Task: estimate the r2SCAN result for a free-standing 0.48 nm diameter [110] nanowire of W2N [I41/amd] (9 atoms per repeat, as W6N3) (remark: partly reconstructed from the ideal cut; magnetic here, unlike the bulk, perhaps spuriously; functionals differ widely on its moments; another spin state competes).
Answer: Fermi-level DOS per atom 0.301 states/(eV atom)

Q: What does PBEsol give for randomly placed S atoms on Si sites in TiSi2 [Fddd] (11.9 per 100 lattice sites, or 18% of the Si sites)?
A: The Fermi-level DOS per atom is 0.40 states/(eV atom).

Task: estimate the r²SCAN on PBEsol geometries result for N atoms randomly occupying interstitial sites in tetragonal Al1 Ti1 [No. 123] (5.9 per 100 lattice sites).
Answer: Fermi-level DOS per atom 0.70 states/(eV atom)

Task: estimate the PBEsol on rescaled r²SCAN geometries result for a free-standing 1.94 nm diameter [110] nanowire of NiAl [Pm-3m] (102 atoms per repeat, as Al51Ni51).
Answer: Fermi-level DOS per atom 0.491 states/(eV atom)

Task: estimate the r²SCAN on PBEsol geometries result for nickel atoms randomly occupying ruthenium lattice sites in hexagonal Ru [No. 194] (3.1 per 100 lattice sites).
Answer: Fermi-level DOS per atom 0.85 states/(eV atom)

Q: What does PBEsol give for tantalum atoms randomly occupying scandium lattice sites in cubic Al3 Sc1 [No. 221] (12.0 per 100 lattice sites, or 48% of the Sc sites)?
A: The Fermi-level DOS per atom is 0.45 states/(eV atom).

Task: estimate the r²SCAN on PBEsol geometries result for amorphous Ta72Si18C10 (melt-quenched) (remark: a learned potential made the glass).
Answer: g(EF) 0.55 states/(eV atom)

Task: estimate the PBEsol result for randomly placed Cl atoms on Ir sites in IrAl [Pm-3m] (6.1 per 100 lattice sites, or 12% of the Ir sites) (remark: many defects may have changed form on relaxing; not fully relaxed).
Answer: Fermi-level DOS per atom 0.20 states/(eV atom)